Calculated properties

formula	space group	theory	remark	theoretical VBM–CBM gap [eV]
CdZn4S4Te	R3m	PBE	doubtful: the gap is so narrow that the bands may be crossed or inverted	0.07